Calculated properties

Task: estimate the HSE06+D3 result for hexagonal Ga2TeS (No. 186) (+1.6% biaxial strain parallel to (0001)).
Answer: computed band gap Eg 1.42 eV

Task: estimate the HSE06 result for trigonal In2NP (No. 156) (+0.75% biaxial strain parallel to (0001)).
Answer: computed band gap Eg 0.00 eV